Computed values

We ran mTASK on In2Cu2Pd2ZrHf (space group P-4m2) and found that its calculated band gap is 0.00 eV.